Calculations on macedonite (lead titanate) with PBE+U (remark: doubtful: it relaxed to a cell whose proportions differ from the given one's by over 8%) yield a computed energy gap of 2.24 eV.

Calculations on HfZrS4 (space group P-3m1) (-0.8% uniaxial strain along [1-100]) with HSE06@PBE yield a computed min. direct gap of 2.571 eV.

With PBEsol, we obtain for GdNi5 (space group P6/mmm) (+3% uniaxial strain along [11-20], other dimensions held) a net magnetization of 1.38 Bohr magnetons per atom. When unstrained GdNi5 (CaCu5 type, P6/mmm) is measured, the saturation moment per atom is 1.02 μB (1.4 K).

Calculations on the Ir-Co-Al compound Ir₂CoAl₃ (space group C2/m) with SevenNet-0 (machine-learned potential) (remark: without LO-TO splitting) yield a highest phonon wavenumber at q = 0 (without LO–TO splitting) of 370 1/cm.

Calculations on YPt₂CdP (yttrium platinum cadmium phosphide) (space group P4/nmm) with SevenNet-0 (machine-learned potential) (remark: doubtful: it relaxed to a cell whose proportions differ from the given one's by over 8%) yield a volume per atom of 20.0 A^3/atom.

With HSE06@PBE, we obtain for Na4Zn4AsP3 (space group P-43m) a computed min. direct gap of 0.961 eV.

Calculations on IrPtGeSi (space group Pm) with r²SCAN yield a density of states N(E) averaged over approximately EF ± 0.2 eV of 0.131 states/eV per atom.

Calculations on Zn2SSe (space group P3m1) (+1.5% biaxial strain in the (0001) plane) with r²SCAN yield a lattice strain perpendicular to the (0001) planes of -0.830 %.

Calculations on rock-salt InSe (space group Fm-3m) with PBEsol yield a ΔHf of -0.44 eV per atom. In the lab, InSe (phase not stated) shows a formation enthalpy of -28 kcal/mol, or -0.607 eV/atom (298 K).

With PBE, we obtain for VRuO4 (space group Cmmm) (-1.2% uniaxial strain along [001]) a volume per atom of 10.2 A^3/atom.

Calculations on the Ta-Nb-Pb compound Ta₃Nb₃Pb₂ (space group Pmm2) with PBEsol yield a unit cell dimension a of 5.264 angstrom, a b-axis lattice constant of 5.348 angstrom, a lattice parameter c of 5.311 angstrom, a crystallographic density Dx of 13.73 g cm⁻³ and a mean nearest-neighbor separation of 2.703 angstrom.

Calculations on cubic sodium tantalate (under biaxial strain of +3% in the (001) plane, other dimensions fixed) with PBEsol yield a computed energy gap of 2.10 eV. Experimentally, unstrained NaTaO3 (perovskite, Pnma) has a band gap of 4.0 eV (powder, solid-state synthesis at 850 °C).